Q: What does r2SCAN meta-GGA give for ScAsS (P4/nmm)?
A: The magnetization M is 0.00 μB per atom.

Q: What does r2SCAN meta-GGA give for PaBeGa (No. 194)?
A: The magnetization M is 0.00 μB per atom.

Task: estimate the DFT (PBE) result for Zr2Bi (No. 59).
Answer: magnetization M 0.00 μB per atom

Task: estimate the DFT (PBE) result for CsTl4FeO4 (No. 82).
Answer: magnetization M 0.00 μB per atom

Task: estimate the r2SCAN meta-GGA result for Ca3EuH8 (No. 65) (remark: the magnetic order is undecided).
Answer: magnetization M 0.58 μB per atom

Q: What does DFT (PBE) give for NiCN2 (No. 194)?
A: The magnetization M is 0.00 μB per atom.

Task: estimate the r2SCAN+rVV10 result for PbBi2TeS3 (No. 166).
Answer: magnetization M 0.00 μB per atom

Task: estimate the HSE06 hybrid DFT result for FeAlSb2O8 (P2/m).
Answer: magnetization M 0.00 μB per atom

Task: estimate the DFT (PBE) result for Ba3MgSi2 (No. 11).
Answer: magnetization M 0.00 μB per atom

Q: What does HSEsol give for Fr2KSbCl6 (No. 225)?
A: The magnetization M is 0.00 μB per atom.

Q: What does r2SCAN+U give for AgMn2F5 (Imm2)?
A: The magnetization M is 0.00 μB per atom.

Task: estimate the DFT (PBE) result for Hf4ZrTi (P-6m2).
Answer: magnetization M 0.00 μB per atom

Task: estimate the r2SCANh result for Li2BeGeO4 (No. 7).
Answer: magnetization M 0.00 μB per atom

Task: estimate the DFT (PBE) result for perovskite DyCrO3 (remark: 4f moments left out).
Answer: magnetization M 0.00 μB per atom

Q: What does DFT (PBE) give for LiBO (No. 74)?
A: The magnetization M is 0.00 μB per atom.

Task: estimate the r2SCAN meta-GGA result for Pt3In7 (No. 229).
Answer: magnetization M 0.00 μB per atom

Task: estimate the HSE06 hybrid DFT result for CsBrF4 (No. 123).
Answer: magnetization M 0.00 μB per atom

Q: What does r2SCAN+U give for LuCrO3 (No. 148)?
A: The magnetization M is 0.00 μB per atom.

Task: estimate the r2SCAN meta-GGA result for Ba5Al5Sn (P-6m2).
Answer: magnetization M 0.00 μB per atom

Q: What does HSE06 hybrid DFT give for Ag2MnO2 (No. 12)?
A: The magnetization M is 0.03 μB per atom.

Q: What does r2SCAN meta-GGA give for FrAtBr (No. 99)?
A: The magnetization M is 0.00 μB per atom.

Q: What does r2SCAN meta-GGA give for KNaBa2F6 (No. 11)?
A: The magnetization M is 0.00 μB per atom.

Q: What does r2SCANh give for CaSiN2 (No. 152)?
A: The magnetization M is 0.00 μB per atom.

Q: What does r2SCAN meta-GGA give for Cs3Sc4S8 (No. 166)?
A: The magnetization M is 0.00 μB per atom.